crystal  symmetry  system  functional  remark  substitution energy [eV]
AuCuSe3Te  P21/m  Bi at the Te position, 1 in 8  PBEsol  -  0.64
LiNbO2  P63/mmc  Cu substituting for Nb, 1 in 8  LDA  doubtful: it includes the strain energy of another functional's geometry  5.31
Hf4ZrS5Se5  Cm  As substituting for Se (site 5 of 5), 1 in 10  r²SCAN+D3(BJ)  -  2.42
Cu-Sn compound Cu3Sn  P63/mmc  Re at the Cu position, 1 in 18  r²SCAN+SOC  -  1.79
tetragonal spinel O4V2Zn  -  Cu at the Zn position, 1 in 4  r²SCAN+D3(BJ)-ATM  not the ground state  1.51
Nb2MoRu4Ag  P4/mmm  Pd substituting for Ag, 1 in 4  rev-vdW-DF2  doubtful: it includes the strain energy of another functional's geometry  -0.73
SC16 gallium arsenide  -  Pb at the Ga position, 1 in 16  LDA  doubtful: it includes the strain energy of another functional's geometry  1.21
Ti-Ni-Cu-Al compound Ti2Ni3CuAl2  P3m1  Co at the Ni position (next to 3 Al, 1 Cu, 3 Ni and 4 Ti), 1 in 12  GAM  doubtful: it includes the strain energy of another functional's geometry  0.46